We ran MACE-MPA-0 (machine-learned potential) on Nb2PdAl3 [P63/mmc] and found that its Voigt–Reuss–Hill shear modulus is 82.75 GPa, its Young's modulus (Voigt–Reuss–Hill average) is 211.8 GPa, its second-order elastic constant C11 is 281.0 GPa, its second-order elastic constant C12 is 93.40 GPa, its second-order elastic constant C13 is 105.3 GPa and its second-order elastic constant C33 is 273.6 GPa. When Ni2Sn3 [R-3c] is calculated with LDA (remark: doubtful: the cell is unstable against strain in DFT), the Voigt–Reuss–Hill shear modulus is 16.50 GPa, the Young's modulus (Voigt–Reuss–Hill average) is 47.06 GPa, the second-order elastic constant C11 is 112.2 GPa, the second-order elastic constant C12 is 106.7 GPa, the second-order elastic constant C13 is 94.84 GPa and the second-order elastic constant C33 is 137.0 GPa. When half-Heusler ZrNiGe is calculated with r²SCAN, the Voigt–Reuss–Hill shear modulus is 88.13 GPa, the Young's modulus (Voigt–Reuss–Hill average) is 220.9 GPa, the second-order elastic constant C11 is 268.6 GPa, the second-order elastic constant C12 is 89.76 GPa, the second-order elastic constant C44 is 87.28 GPa and the isotropic Poisson ratio (VRH) is 0.254. We ran PET-OMAD-S (machine-learned potential) on Y3IrPd2Al3 [P-62m] and found that its Voigt–Reuss–Hill shear modulus is 28.13 GPa, its Young's modulus (Voigt–Reuss–Hill average) is 77.21 GPa, its second-order elastic constant C11 is 131.3 GPa, its second-order elastic constant C12 is 73.45 GPa, its second-order elastic constant C13 is 94.50 GPa and its second-order elastic constant C33 is 122.9 GPa. We ran MACE-MPA-0 (machine-learned potential) on W4Ir5Zn [P4/mmm] and found that its Voigt–Reuss–Hill shear modulus is 177.8 GPa, its Young's modulus (Voigt–Reuss–Hill average) is 447.5 GPa, its second-order elastic constant C11 is 637.0 GPa, its second-order elastic constant C12 is 151.8 GPa, its second-order elastic constant C13 is 193.1 GPa and its second-order elastic constant C33 is 453.2 GPa. When Mg3Se2Te [Cc] is calculated with PBEsol, the Voigt–Reuss–Hill shear modulus is 13.73 GPa, the Young's modulus (Voigt–Reuss–Hill average) is 37.25 GPa, the isotropic Poisson ratio (VRH) is 0.357, the polycrystalline longitudinal elastic wave velocity v_l is 4.196 km s⁻¹ and the polycrystalline transverse sound velocity is 1.981 km s⁻¹. We ran MACE-MPA-0 (machine-learned potential) on SrRuGa [P4/nmm] and found that its Voigt–Reuss–Hill shear modulus is 20.39 GPa, its Young's modulus (Voigt–Reuss–Hill average) is 47.74 GPa, its second-order elastic constant C11 is 91.19 GPa, its second-order elastic constant C12 is 21.19 GPa, its second-order elastic constant C13 is 13.27 GPa and its second-order elastic constant C33 is 15.83 GPa. We ran PET-OMat-S (machine-learned potential) on SrAuP [P-6m2] and found that its Voigt–Reuss–Hill shear modulus is 30.12 GPa, its Young's modulus (Voigt–Reuss–Hill average) is 78.43 GPa, its second-order elastic constant C11 is 130.9 GPa, its second-order elastic constant C12 is 59.83 GPa, its second-order elastic constant C13 is 37.53 GPa and its second-order elastic constant C33 is 84.35 GPa.